Computed values

Ag2ZrIn (Fm-3m); DFT-r2SCAN; unscreened free-carrier plasma energy ħω_p: 4.81 eV; lowest plasmon energy: 12.19 eV; interband absorption edge: 0.40 eV; opaque-surface solar absorptance α_sol: 51 %; daylight transmittance of a 10 nm film: 30 %; average imaginary part of the interband relative permittivity (800–2500 nm): 12
GeLa₄SSe₂ (Imma, No. 74); r²SCAN+rVV10; unscreened free-carrier plasma energy ħω_p: 3.68 eV; smallest principal value of unscreened ħω_p: 3.62 eV; lowest plasmon energy: 11.84 eV; opaque-surface solar absorptance α_sol: 61 %; daylight transmittance of a 10 nm film: 56 %; width of the hyperbolic region: 0.00 eV
BiC₂Ti₃ (P6₃/mmc, No. 194); DFT-r2SCAN; unscreened free-carrier plasma energy ħω_p: 4.91 eV; smallest principal value of unscreened ħω_p: 2.72 eV; lowest plasmon energy: 15.40 eV; LSPR quality factor −ε′/ε″ (λ = 633 nm): 0.07; opaque-surface solar absorptance α_sol: 42 %; daylight transmittance of a 10 nm film: 32 %
IrPd₂S₂ (Ibam, No. 72); DFT-r2SCAN; unscreened free-carrier plasma energy ħω_p: 3.18 eV; smallest principal value of unscreened ħω_p: 3.13 eV; lowest plasmon energy: 20.59 eV; opaque-surface solar absorptance α_sol: 48 %; daylight transmittance of a 10 nm film: 22 %; width of the hyperbolic region: 0.00 eV
Al₂Cu₄ScZn (R3̄m, No. 166); DFT-r2SCAN; unscreened free-carrier plasma energy ħω_p: 6.01 eV; smallest principal value of unscreened ħω_p: 5.71 eV; lowest plasmon energy: 14.55 eV; LSPR quality factor −ε′/ε″ (λ = 633 nm): 0.38; opaque-surface solar absorptance α_sol: 34 %; daylight transmittance of a 10 nm film: 29 %
Ga₄MoRh₅ (P4/mmm, No. 123); DFT-r2SCAN; unscreened free-carrier plasma energy ħω_p: 4.64 eV; smallest principal value of unscreened ħω_p: 4.45 eV; lowest plasmon energy: 20.29 eV; opaque-surface solar absorptance α_sol: 42 %; daylight transmittance of a 10 nm film: 21 %; width of the hyperbolic region: 0.00 eV
cubic Laves phase Al₂Eu; DFT-r2SCAN; unscreened free-carrier plasma energy ħω_p: 3.45 eV; smallest principal value of unscreened ħω_p: 3.35 eV; lowest plasmon energy: 13.26 eV; LSPR quality factor −ε′/ε″ (λ = 633 nm): 0.10; opaque-surface solar absorptance α_sol: 39 %; daylight transmittance of a 10 nm film: 22 %
CaRu₂Si₄Y (Pm, No. 6); DFT-r2SCAN; unscreened free-carrier plasma energy ħω_p: 3.35 eV; smallest principal value of unscreened ħω_p: 2.05 eV; lowest plasmon energy: 17.39 eV; opaque-surface solar absorptance α_sol: 52 %; daylight transmittance of a 10 nm film: 34 %; width of the hyperbolic region: 0.00 eV
Au₂SnZn₂ (P4/mbm, No. 127); DFT-r2SCAN; unscreened free-carrier plasma energy ħω_p: 7.30 eV; smallest principal value of unscreened ħω_p: 7.17 eV; lowest plasmon energy: 12.26 eV; LSPR quality factor −ε′/ε″ (λ = 633 nm): 1.6; opaque-surface solar absorptance α_sol: 18 %; daylight transmittance of a 10 nm film: 17 %
CuLaPd₄Zn₂ (R3̄m, No. 166); DFT-r2SCAN; unscreened free-carrier plasma energy ħω_p: 4.44 eV; LSPR quality factor −ε′/ε″ (λ = 633 nm): 0.55; opaque-surface solar absorptance α_sol: 34 %; daylight transmittance of a 10 nm film: 31 %; width of the hyperbolic region: 0.00 eV; average imaginary part of the interband relative permittivity (800–2500 nm): 47
InRh₅Y₄ (P4/mmm, No. 123); DFT-r2SCAN; unscreened free-carrier plasma energy ħω_p: 3.53 eV; lowest plasmon energy: 11.53 eV; LSPR quality factor −ε′/ε″ (λ = 633 nm): 0.29; opaque-surface solar absorptance α_sol: 42 %; daylight transmittance of a 10 nm film: 41 %; width of the hyperbolic region: 0.00 eV
Hf2NiGeSi (C2/m); DFT-r2SCAN; unscreened free-carrier plasma energy ħω_p: 2.95 eV; smallest principal value of unscreened ħω_p: 2.77 eV; lowest plasmon energy: 18.97 eV; opaque-surface solar absorptance α_sol: 49 %; daylight transmittance of a 10 nm film: 23 %; width of the hyperbolic region: 0.00 eV
AgNi₂Si₄ (R3̄m, No. 166); DFT-r2SCAN; unscreened free-carrier plasma energy ħω_p: 5.60 eV; smallest principal value of unscreened ħω_p: 3.29 eV; lowest plasmon energy: 18.27 eV; opaque-surface solar absorptance α_sol: 45 %; daylight transmittance of a 10 nm film: 26 %; width of the hyperbolic region: 0.00 eV
P₃Tc₂ (C2/m, No. 12); DFT-r2SCAN; unscreened free-carrier plasma energy ħω_p: 2.60 eV; smallest principal value of unscreened ħω_p: 1.77 eV; opaque-surface solar absorptance α_sol: 56 %; daylight transmittance of a 10 nm film: 28 %; average imaginary part of the interband relative permittivity (800–2500 nm): 15
AuP₃ (Pmmn, No. 59); DFT-r2SCAN; unscreened free-carrier plasma energy ħω_p: 2.20 eV; smallest principal value of unscreened ħω_p: 1.79 eV; lowest plasmon energy: 18.84 eV; opaque-surface solar absorptance α_sol: 57 %; daylight transmittance of a 10 nm film: 32 %; width of the hyperbolic region: 0.00 eV
ScPd14Au (P4/mmm); DFT-r2SCAN; unscreened free-carrier plasma energy ħω_p: 4.74 eV; smallest principal value of unscreened ħω_p: 4.23 eV; lowest plasmon energy: 8.09 eV; LSPR quality factor −ε′/ε″ (λ = 633 nm): 0.69; opaque-surface solar absorptance α_sol: 29 %; daylight transmittance of a 10 nm film: 24 %
GaHfRuSc (P4mm, No. 99); DFT-r2SCAN; unscreened free-carrier plasma energy ħω_p: 3.10 eV; smallest principal value of unscreened ħω_p: 2.41 eV; lowest plasmon energy: 14.38 eV; opaque-surface solar absorptance α_sol: 45 %; daylight transmittance of a 10 nm film: 18 %; width of the hyperbolic region: 0.00 eV
IrLa₂Pd₃Si₄ (P4̄m2, No. 115); DFT-r2SCAN; unscreened free-carrier plasma energy ħω_p: 3.97 eV; smallest principal value of unscreened ħω_p: 1.89 eV; lowest plasmon energy: 15.60 eV; LSPR quality factor −ε′/ε″ (λ = 633 nm): 0.12; opaque-surface solar absorptance α_sol: 43 %; daylight transmittance of a 10 nm film: 33 %
RhZr₄ (I4/m, No. 87); DFT-r2SCAN; unscreened free-carrier plasma energy ħω_p: 4.27 eV; smallest principal value of unscreened ħω_p: 3.79 eV; lowest plasmon energy: 12.76 eV; LSPR quality factor −ε′/ε″ (λ = 633 nm): 0.25; opaque-surface solar absorptance α_sol: 37 %; daylight transmittance of a 10 nm film: 22 %
Cu₄Si₄Zr₃ (Immm, No. 71); DFT-r2SCAN; unscreened free-carrier plasma energy ħω_p: 3.72 eV; smallest principal value of unscreened ħω_p: 3.57 eV; lowest plasmon energy: 17.37 eV; opaque-surface solar absorptance α_sol: 48 %; daylight transmittance of a 10 nm film: 25 %; width of the hyperbolic region: 0.00 eV
Au₂Mg₃Y₃Zn (P6̄2m, No. 189); DFT-r2SCAN; unscreened free-carrier plasma energy ħω_p: 3.72 eV; smallest principal value of unscreened ħω_p: 2.77 eV; lowest plasmon energy: 12.29 eV; LSPR quality factor −ε′/ε″ (λ = 633 nm): 0.57; opaque-surface solar absorptance α_sol: 34 %; daylight transmittance of a 10 nm film: 28 %
BaCu₂Ga (R3̄m, No. 166); DFT-r2SCAN; unscreened free-carrier plasma energy ħω_p: 5.21 eV; smallest principal value of unscreened ħω_p: 2.27 eV; lowest plasmon energy: 3.01 eV; width Δ(ħω) of the transparency band above the plasmon: 0.00 eV; LSPR quality factor −ε′/ε″ (λ = 633 nm): 0.58; opaque-surface solar absorptance α_sol: 40 %
Pd3AgB (Amm2); DFT-r2SCAN; unscreened free-carrier plasma energy ħω_p: 5.75 eV; smallest principal value of unscreened ħω_p: 5.46 eV; LSPR quality factor −ε′/ε″ (λ = 633 nm): 0.38; opaque-surface solar absorptance α_sol: 39 %; daylight transmittance of a 10 nm film: 33 %; width of the hyperbolic region: 0.00 eV
AcRh3Sn2 (P6/mmm); DFT-r2SCAN; unscreened free-carrier plasma energy ħω_p: 4.24 eV; smallest principal value of unscreened ħω_p: 2.47 eV; lowest plasmon energy: 12.51 eV; LSPR quality factor −ε′/ε″ (λ = 633 nm): 0.32; opaque-surface solar absorptance α_sol: 43 %; daylight transmittance of a 10 nm film: 36 %